Computed values

We ran r²SCAN on AuPdV in I4mm and found that its density of states at the Fermi level with spin-orbit coupling is 0.45 per eV per atom.
When Zr5AuBi3 in P63/mcm is calculated with r²SCAN, the density of states at the Fermi level with spin-orbit coupling is 0.41 per eV per atom.
When Sb5Se in Imm2 is calculated with r2SCAN+rVV10, the density of states at the Fermi level with spin-orbit coupling is 0.49 per eV per atom.
We ran r²SCAN on Pt2Sr3P3 in Cmcm and found that its density of states at the Fermi level with spin-orbit coupling is 0.29 per eV per atom.
When Zn4Cu2Hf in I4/mmm is calculated with r²SCAN, the density of states at the Fermi level with spin-orbit coupling is 0.44 per eV per atom and the binding energy per atom relative to free atoms (SOC included) is 2.93 eV atom⁻¹.
We ran r²SCAN on Ti2PtGa3 in P63/mmc and found that its density of states at the Fermi level with spin-orbit coupling is 0.36 per eV per atom.
When UMnTlS3 in Cmcm is calculated with r²SCAN, the density of states at the Fermi level with spin-orbit coupling is 0.20 per eV per atom.
We ran r²SCAN on Ir3GdB2 in P6/mmm and found that its density of states at the Fermi level with spin-orbit coupling is 0.14 per eV per atom.
When AuPt5Pd12 in C2/m is calculated with r²SCAN, the density of states at the Fermi level with spin-orbit coupling is 1.63 per eV per atom.
We ran r²SCAN on IrNi3La2P4 in P-4m2 and found that its density of states at the Fermi level with spin-orbit coupling is 0.32 per eV per atom and its binding energy per atom relative to free atoms (SOC included) is 5.18 eV atom⁻¹.
We ran r2SCAN+rVV10 on UHg2Se2 in C2/m and found that its density of states at the Fermi level with spin-orbit coupling is 0.47 per eV per atom.
When Ca2ZnPtO6 in P21/c is calculated with r²SCAN, the density of states at the Fermi level with spin-orbit coupling is 0.34 per eV per atom and the binding energy per atom relative to free atoms (SOC included) is 4.62 eV atom⁻¹.
We ran r²SCAN on ZnPt2Pd in P2_1/m and found that its density of states at the Fermi level with spin-orbit coupling is 0.70 per eV per atom.
We ran r²SCAN on Mg3Au4Ge in R-3m and found that its density of states at the Fermi level with spin-orbit coupling is 0.29 per eV per atom.
We ran r²SCAN on AuAgMg4 in C2/m and found that its density of states at the Fermi level with spin-orbit coupling is 0.27 per eV per atom.
We ran r²SCAN on FeTaTi3 in C2/m and found that its density of states at the Fermi level with spin-orbit coupling is 1.09 per eV per atom and its binding energy per atom relative to free atoms (SOC included) is 5.24 eV atom⁻¹.
We ran r²SCAN on BiY6As2P3 in C2/m and found that its density of states at the Fermi level with spin-orbit coupling is 0.11 per eV per atom.
We ran r²SCAN on Sc6Ge2BiTe3 in C2/m and found that its density of states at the Fermi level with spin-orbit coupling is 0.27 per eV per atom.
When Cu5Pt4Ni4 in I4/m is calculated with r²SCAN, the density of states at the Fermi level with spin-orbit coupling is 0.75 per eV per atom and the binding energy per atom relative to free atoms (SOC included) is 4.57 eV atom⁻¹.
We ran r²SCAN on SrBi2InO6 in R3 and found that its density of states at the Fermi level with spin-orbit coupling is 0.16 per eV per atom.
We ran r²SCAN on AuMg2BaSi in I4mm and found that its density of states at the Fermi level with spin-orbit coupling is 0.39 per eV per atom.
When Ir3YB4 in P6_3/m is calculated with r²SCAN, the density of states at the Fermi level with spin-orbit coupling is 0.10 per eV per atom and the binding energy per atom relative to free atoms (SOC included) is 6.54 eV atom⁻¹.
When Nb12RhSn3 in Pmmm is calculated with r²SCAN, the density of states at the Fermi level with spin-orbit coupling is 0.85 per eV per atom.
We ran r²SCAN on Ru4TaZr5 in P4/mmm and found that its density of states at the Fermi level with spin-orbit coupling is 0.43 per eV per atom and its binding energy per atom relative to free atoms (SOC included) is 6.53 eV atom⁻¹.